| crystal | symmetry | case | functional | remark | result |
|---|---|---|---|---|---|
| La5Cu4Zn | P4/mmm | (101) surface, 14.1 Å film | vdW-DF | - | workfunction 2.61 eV |
| Bi3Ga3Sc10 | P-62m | neutral interstitial bismuth, calculated in a cell of 32 atoms | GGA-PBEsol | - | density of electronic states g(E) within roughly 0.4 eV on either side of the Fermi level 0.867 states/eV per atom |
| PbCd3Se3S | Cm | - | GLLB-SC | - | calculated E_g 2.10 eV |
| GaMg14Zn | P-6m2 | neutral vacancy on the magnesium sublattice (next to 12 Mg), vs. pure elements, 48 atoms/cell | HSE | doubtful: it includes the strain energy of another functional's geometry | defect formation energy 0.61 eV |
| HNZn2 | Fddd | - | HSE | - | cell volume per atom 10.4 Å^3/atom |
| CePbRh | P-62m | - | HSE | - | total magnetic moment per atom 0.33 μB/atom |
| Ag2CoNi3Sb8 | Cm | - | r²SCAN | - | calculated E_g 0.00 eV |
| HfO4V | C2/m | - | HSE | doubtful | calculated largest eigenvalue gap in the neighborhood of the Fermi level 3.075 eV |
| ordered Ga0.5Al0.5P0.75As0.25 | Pm | neutral vacancy on the phosphorus sublattice (site 3 of 3), calculated in a cell of 32 atoms | GGA-PBEsol | doubtful | total magnetic moment per cell 0.333 μ_B; largest atomic spin magnetic moment 0.055 μ_B |
| Ba2Sr7 | - | slab cut parallel to the (10-11) plane, slab thickness ca. 10 Å, Miller indices {811} in the underlying cubic lattice, Ca substitution at the outermost Sr positions | HSE | - | workfunction 2.54 eV |
| barium disilicide (BaSi2) | P4_332 | silicon-site arsenic, substitution level 1/16 | r2SCAN+D3(BJ) | doubtful: the moment doesn't fit the electron count, so bands are partly filled on this k-mesh | calculated E_gap (HOMO-LUMO) 0.000 eV |
| Ru6Ti5Zn | C2/m | titanium-site manganese (site 2 of 3), substitution level 1/10 | PET-OMat-S (machine-learned potential) | - | substitution energy E_sub 1.70 eV |
| trilayer nickelate La438 | - | nickel-site copper (site 2 of 2), substitution level 1/6 | HSE | - | total magnetic moment per cell 3 μ_B; largest atomic spin magnetic moment 0.890 μ_B |
| Ni4In2SnBi5 | P-42m | - | DFT-LDA | doubtful: it includes the strain energy of another functional's geometry | enthalpy of mixing ΔH_mix from the P42/mcm end members Ni2InSn3 and Ni2InBi3 20.89 meV/atom |
| RhSi3Y2 | P6_3/mmc | yttrium-site tantalum (next to 12 Si), substitution level 1/8 | GGA-PBEsol | - | density of electronic states g(E) within roughly 0.4 eV on either side of the Fermi level 0.312 states/eV per atom |
| CrRh2 | - | slab cut parallel to the (010) plane, ~14 Å thick ({10-10} of the parent hexagonal lattice) | GGA-PBEsol | - | lattice parameter along the a axis 2.661 Å; unit-cell parameter b 4.219 Å; average nearest-neighbor distance 2.587 Å; thickness between the outermost atoms 12.16 Å |
| CoSb2-type iridium pernitride | - | iridium-site erbium, substitution level 1/12 | r²SCAN | - | calculated E_gap (HOMO-LUMO) 0.000 eV |
| PtRu6(10-11) surface | R-3m | slab thickness = 9.3 Å | SCAN+rVV10 | - | workfunction 4.82 eV |
| Co3Ti4W(1 1 0) surface | P4/mmm | slab thickness = 10.7 Å | r²SCAN | - | density of electronic states g(E) within roughly 0.2 eV on either side of the Fermi level 0.861 states/eV per atom |
| ordered Sr0.5Ca0.5S0.5Se0.5 | R3m | neutral vacancy on the calcium sublattice, vs. pure elements, 28 atoms/cell | MACE-MPA-0 (machine-learned potential) | - | defect formation energy 5.00 eV |
| Ca3RhZn3 | P-1 | calcium-site zirconium (8-fold site), substitution level 1/12 | HSE | - | density of electronic states g(E) within roughly 0.4 eV on either side of the Fermi level 0.487 states/eV per atom |
| Hf2Se8TaTi | C2/m | selenium-site phosphorus (next to 1 Hf and 2 Ta), substitution level 1/24 | HISS | - | density of electronic states g(E) within roughly 0.4 eV on either side of the Fermi level 0.237 states/eV per atom |
| FeO3Rb3 | C2/m | iron-site indium, substitution level 1/4 | r²SCAN | - | total magnetic moment per cell 5 μ_B; largest atomic spin magnetic moment 3.719 μ_B |
| CuGePSe | R3m | neutral phosphorus-on-selenium antisite, calculated in a cell of 28 atoms | HSEsol | - | density of electronic states g(E) within roughly 0.4 eV on either side of the Fermi level 0.152 states/eV per atom |